Calculated properties

Crystal	Space group	Theory	Result
HfBr$_{2}$F$_{2}$	P4/mmm	HSE	theoretical least direct gap 3.92 eV
ZnInGaS$_{4}$	I$\bar{4}$	HSE	theoretical least direct gap 3.09 eV
Na$_{3}$InV$_{2}$O$_{8}$	C2/m	HSE	theoretical least direct gap 5.08 eV
Rb$_{2}$LiBi	P6$_{3}$/mmc	HSE06+D3	theoretical least direct gap 0.71 eV; density 4.45 g/cm³